{"compound": "monoclinic CsKBe2Br6 (cesium potassium beryllium bromide)", "space_group": "Cm, No. 8", "method": "HSE06 hybrid DFT", "formation energy [eV per atom]": -1.53}
{"compound": "tetragonal Ni5SiAs", "space_group": "P4/mmm, No. 123", "method": "optB86b-vdW", "density of states within about 0.2 eV of the Fermi level [states/eV per atom]": 0.571}
{"compound": "Sc7GaN8", "space_group": "P4/mmm", "method": "PBE0", "calculated smallest direct gap [eV]": 1.706}
{"compound": "tetragonal BaAu2GaGe (barium gold gallium germanide)", "space_group": "I-4m2, No. 119", "method": "r2SCAN meta-GGA", "remark": "without LO-TO splitting", "highest zone-center phonon [cm⁻¹]": 168}